Computed values

Q: What does r2SCAN+rVV10 give for a (110)-oriented surface of Sr₅Sn₂P₆ (space group Pbam) (terminated by Sr over P, Sr and SnP₂, from the bulk band edges)?
A: The ionization potential is 2.22 eV.

Task: estimate the HSE06 result for a (100)-oriented surface of Sn₆SiO₈ (space group F4̄3m) (terminated by 2 O over 4 Sn, from the bulk band edges).
Answer: ionization potential 6.18 eV

Task: estimate the r2SCAN result for a (110)-oriented surface of K₃ZnH₅ (space group I4/mcm) (terminated by K over 2 H, from the bulk band edges).
Answer: ionization potential 3.75 eV

Task: estimate the HSE06 result for the (100) surface of Gd2Mo2O7 (space group I41/a) (ending in half a plane of O over half a plane of GdMo, half a plane of O and GdMoO3, from the bulk band edges).
Answer: ionization potential 3.97 eV

Task: estimate the r2SCAN result for a (001)-oriented surface of Ba₂Si (space group Pnma) (terminated by Ba over Si, from the bulk band edges).
Answer: ionization potential 1.87 eV

Q: What does HSE06 give for a (010)-oriented surface of NaCuZr₂F₁₁ (space group P1̄) (terminated by F over F and Zr, from the bulk band edges)?
A: The ionization potential is 9.78 eV.

Task: estimate the HSE06 result for a (010)-oriented surface of LiHSO₄ (space group P2₁/c) (terminated by LiO over O, from the bulk band edges).
Answer: ionization potential 8.76 eV

Task: estimate the r2SCAN+rVV10 result for a (010)-oriented surface of InSbS (space group Cm) (terminated by InSbS over InSbS, from the bulk band edges).
Answer: ionization potential 5.10 eV

Task: estimate the r2SCAN result for a (100)-oriented surface of Sr₂Sn(OH)₈ (space group P2₁/c) (terminated by H (out of OH) over O, H, O (out of OH) and Sr, from the bulk band edges).
Answer: ionization potential 6.44 eV

Q: What does HSE06 give for a (0001)-oriented surface of WMo₂Se₂S₄ (space group P3m1) (terminated by Se over Mo, Se, S and Mo, from the bulk band edges)?
A: The ionization potential is 5.52 eV.

Task: estimate the HSE06 result for a (010)-oriented surface of La₃GaO₆ (space group Cmc2₁) (terminated by 2 O over O, from the bulk band edges).
Answer: ionization potential 6.35 eV

Task: estimate the HSE06 result for a (001)-oriented surface of Sr₂YTaO₆ (space group I4/m) (terminated by O over 2 Sr, from the bulk band edges).
Answer: ionization potential 5.29 eV

Q: What does HSE06 give for a (101)-oriented surface of BaLa₂In₂O₇ (space group P4₂/mnm) (terminated by LaO₂ over InO, from the bulk band edges)?
A: The ionization potential is 4.39 eV.

Q: What does HSE06 give for a (100)-oriented surface of half-Heusler ScPdSb (space group F4̄3m) (terminated by ScSb over Pd, from the bulk band edges)?
A: The ionization potential is 3.75 eV.

Task: estimate the r2SCAN+rVV10 result for a (101̄0)-oriented surface of Mg₅Te₄Se (space group P3m1) (terminated by Mg₅Te₅ over Mg₅Te₃Se₂, from the bulk band edges).
Answer: ionization potential 6.20 eV

Task: estimate the HSE06 result for a (100)-oriented surface of ScCrF₆ (space group Fm3̄m) (terminated by F over ScCrF₄, from the bulk band edges).
Answer: ionization potential 10.15 eV

Task: estimate the HSE06 result for a (131)-oriented surface of BaSr₅O₆ (space group C2/m) (terminated by BaSr₅O₆ over BaSr₅O₆, from the bulk band edges).
Answer: ionization potential 4.42 eV

Task: estimate the r2SCAN result for a (001)-oriented surface of AlTaO₄ (space group C2/m) (terminated by 2 O over Al, from the bulk band edges).
Answer: ionization potential 7.56 eV

Task: estimate the HSE06 result for a (010)-oriented surface of Gd₂Si₂O₇ (space group Pnma) (terminated by Gd over 2 O, from the bulk band edges).
Answer: ionization potential 5.09 eV

Q: What does r2SCAN+U give for a (011̄2)-oriented surface of BaNiF₆ (space group R3̄m) (terminated by F over 2 F, from the bulk band edges)?
A: The ionization potential is 9.28 eV.

Task: estimate the HSE06 result for a (001)-oriented surface of sarcopside-type Ni₃(PO₄)₂ (terminated by Ni over O, from the bulk band edges).
Answer: ionization potential 7.09 eV

Q: What does r2SCAN+U give for a (011)-oriented surface of Co₂FeO₄ (space group Imma) (terminated by half a plane of Fe over Co, from the bulk band edges)?
A: The ionization potential is 4.24 eV.

Q: What does HSE06 give for a (001)-oriented surface of LaY(AsO₄)₂ (space group I4̄) (terminated by 2 O over LaAs, from the bulk band edges)?
A: The ionization potential is 8.08 eV.

Q: What does HSE06 give for the (010) surface of Ba4InNbO8 (space group Cmmm) (ending in O over Ba2O, from the bulk band edges)?
A: The ionization potential is 4.54 eV.